When cubic Nb₇Fe₈Sb₈ [F4̄3m] is calculated with DFT (r2SCAN), the density ρ is 8.20 g/cm³, the decomposition energy (negative if stable) is 90 meV/atom, the cohesion energy is 4.62 eV/atom and the electronic DOS g(EF) is 0.31 per eV per atom.
When LiCu2VO4 [I-42m] is calculated with r²SCAN+U+rVV10, the density ρ is 4.64 g/cm³.
When monoclinic Cu₂FeAlO₅ [Cc] is calculated with r²SCAN+U, the density ρ is 5.26 g/cm³ and the decomposition energy (negative if stable) is 105 meV/atom.
We ran r²SCAN+rVV10 on tetragonal MgGaAt₅ [I4̄] and found that its density ρ is 6.72 g/cm³ and its decomposition energy (negative if stable) is 29 meV/atom.
We ran r²SCAN+rVV10 on Mn2VTe5 [C2] and found that its density ρ is 6.16 g/cm³, its decomposition energy (negative if stable) is 123 meV/atom, its cohesion energy is 3.42 eV/atom and its electronic DOS g(EF) is 0.31 per eV per atom.
We ran DFT (r2SCAN) on tetragonal ZrSn₂O₄ [I4/mmm] and found that its density ρ is 6.31 g/cm³, its decomposition energy (negative if stable) is 75 meV/atom and its cohesion energy is 5.70 eV/atom.
We ran DFT (r2SCAN) on tetragonal Ti₂CuSn [P4/nmm] and found that its density ρ is 6.99 g/cm³, its decomposition energy (negative if stable) is 69 meV/atom, its cohesion energy is 4.38 eV/atom and its electronic DOS g(EF) is 0.51 per eV per atom.
When hexagonal CsZr₃F₁₃ [P6₃mc] is calculated with DFT (r2SCAN), the density ρ is 4.15 g/cm³, the decomposition energy (negative if stable) is 26 meV/atom and the cohesion energy is 5.65 eV/atom.
We ran r²SCAN+rVV10 on rhombohedral Sn₃SbAs [R3̄m] and found that its density ρ is 6.89 g/cm³, its decomposition energy (negative if stable) is 38 meV/atom, its cohesion energy is 3.26 eV/atom and its electronic DOS g(EF) is 0.45 per eV per atom.
We ran r²SCAN+rVV10 on monoclinic Y₂RuO₇ [Cm] and found that its density ρ is 4.53 g/cm³, its decomposition energy (negative if stable) is 84 meV/atom, its cohesion energy is 5.87 eV/atom and its electronic DOS g(EF) is 0.17 per eV per atom.
When hexagonal NbP [P6̄m2] is calculated with r²SCAN+rVV10, the density ρ is 6.46 g/cm³, the cohesion energy is 6.27 eV/atom and the electronic DOS g(EF) is 0.185 per eV per atom. In the lab, NbP (tetragonal, I41md) shows a density of 6.5 g/cm³ (298 K).
When monoclinic CrVBO₅ [C2/c] is calculated with DFT (r2SCAN), the density ρ is 4.20 g/cm³, the decomposition energy (negative if stable) is 90 meV/atom and the cohesion energy is 6.05 eV/atom.
We ran DFT (r2SCAN) on tetragonal MoGa₂B [P4/nmm] and found that its density ρ is 6.96 g/cm³, its decomposition energy (negative if stable) is 319 meV/atom, its cohesion energy is 4.33 eV/atom and its electronic DOS g(EF) is 0.45 per eV per atom.
When orthorhombic ScAsTe [Pnma] is calculated with r²SCAN+rVV10, the density ρ is 6.17 g/cm³, the decomposition energy (negative if stable) is 22 meV/atom and the cohesion energy is 4.40 eV/atom.
When CuAgBi [P-1] (no spin) is calculated with r²SCAN+rVV10, the density ρ is 9.87 g/cm³, the cohesion energy is 3.25 eV/atom and the electronic DOS g(EF) is 0.25 per eV per atom.
We ran DFT (r2SCAN) on tetragonal Au₂TiSi [P4/nmm] and found that its density ρ is 11.66 g/cm³, its decomposition energy (negative if stable) is 88 meV/atom, its cohesion energy is 4.36 eV/atom and its electronic DOS g(EF) is 0.33 per eV per atom.